First-principles data

CsK2AlO3 (C2/m) by r²SCAN => nearest-neighbour bond length d(Al–O) 1.76 Å, nearest-neighbour bond length d(K–O) 2.67 Å, nearest-neighbour bond length d(Cs–O) 3.01 Å
LiAg2SbSe4 (I-4) by r²SCAN+rVV10 => nearest-neighbour bond length d(Li–Se) 2.50 Å, nearest-neighbour bond length d(Sb–Se) 2.52 Å, nearest-neighbour bond length d(Ag–Se) 2.62 Å
Y2V2Co15 (R-3m) by r²SCAN => shortest V–V distance 2.25 Å, shortest Co–Co distance 2.38 Å, nearest-neighbour bond length d(Y–Co) 2.94 Å
TiPdCu (Pnma) by r²SCAN => shortest Cu–Cu distance 2.51 Å, nearest-neighbour bond length d(Ti–Pd) 2.60 Å